Crystal & Symmetry & System & Theory & Surface energy [J/m²] \\
\hline
WRh3 & Pmmn & (001) surface, 14.2 Å film & r2SCAN meta-GGA & 2.6 \\
Ti3Ir2Pd & P4/mmm & (110) surface, 8.1 Å film & r2SCAN meta-GGA & 2.1 \\